With HSE06, we obtain for Cr_Si in low quartz (silicon dioxide) (charge -1, spin 3/2, about C2 symmetry, nucleus: O with 1 Si at 1.57 Å and 1 Cr at 1.85 Å, 1.85 Å from the atom with the most spin, mean of 2 alike) an isotropic ¹⁷O hyperfine coupling a of -8.50 MHz, an axial ¹⁷O hyperfine coupling b (A∥ = a + 2b) of -2.12 MHz, a quadrupole coupling eQVzz/h of ¹⁷O of -3.01 MHz, a field-gradient asymmetry η of 0.58, a net spin on the atom (in its Voronoi cell) of 0.057 electrons and a net s spin on the atom (in its PAW sphere) of 0.003 electrons. With DD-PBE0 on HSE06 geometries, we obtain for C_O in baddeleyite-type hafnium dioxide (charge +3, spin 1/2, on the O site with 3 Hf at a mean 2.08 Å, about C1 symmetry, nucleus: O with 4 Hf at 2.07 to 2.30 Å, 4.16 Å from the atom with the most spin) an isotropic ¹⁷O hyperfine coupling a of -6.02 MHz, an axial ¹⁷O hyperfine coupling b (A∥ = a + 2b) of -2.09 MHz, a quadrupole coupling eQVzz/h of ¹⁷O of 0.79 MHz and a net spin on the atom (in its Voronoi cell) of 0.013 electrons.